Computed values

Compound & Symmetry & Functional & Result & expt. \\
\hline
Ag2VO6P & C2/m & GW (G0W0 from r2SCAN) & computed least direct gap 3.71 eV; quasiparticle weight at valence top 0.74; quasiparticle weight at conduction bottom 0.70; computed band gap with spin-orbit coupling 3.62 eV; computed least direct gap with spin-orbit coupling 3.67 eV & - \\
bcc Cu & - & DFT-r2SCAN & unscreened plasma energy of free electrons 9.33 eV; lowest plasmon 12.51 eV; interband onset 1.46 eV; plasmonic quality −ε1/ε2 at 633 nm 1.5; sunlight absorbed by an opaque piece 18 %; daylight through a 10 nm film 39 % & Cu (Fm-3m): plasma energy 9.3 eV (bulk) \\
YCuSn2 & P4/nmm & DFT-r2SCAN & unscreened plasma energy of free electrons 4.94 eV; least unscreened plasma energy over polarisations 2.98 eV; lowest plasmon 14.08 eV; plasmonic quality −ε1/ε2 at 633 nm 0.82; sunlight absorbed by an opaque piece 34 %; daylight through a 10 nm film 40 % & - \\
CaLa2O2 & I4/mmm & r2SCAN+rVV10 & plasma frequency 2.70 eV; rms Fermi velocity 4.08 ×10⁵ m/s; resistivity times mean free path 29.7 ×10⁻¹⁶ Ω m²; lowest plasma frequency 1.61 eV; highest plasma frequency 3.11 eV; resistivity times mean free path along best axis 22.7 ×10⁻¹⁶ Ω m² & - \\
BaFeAs2O8 & C2 & r2SCAN+U & electron density of states mass 9.7 m_e; effective density of conduction states at 300 K 7.6e+20 per cm³; distance to the next conduction band of its spin 1.66 eV; distance to the conduction bottom of the other spin 3.27 eV; hole mass 4.1 m_e; hole density of states mass 4.6 m_e & - \\
ThCoSb & F-43m & DFT-r2SCAN & volume 22.9 Å³/atom & - \\
PdPt5Ga2 & Pbam & DFT-r2SCAN & unscreened plasma energy of free electrons 3.93 eV; least unscreened plasma energy over polarisations 3.69 eV; lowest plasmon 21.11 eV; sunlight absorbed by an opaque piece 41 %; daylight through a 10 nm film 10 %; width of hyperbolic range 0.00 eV & - \\
KNO2 & P21/c & DFT-r2SCAN & elastic constant (C46) -0.6 GPa & - \\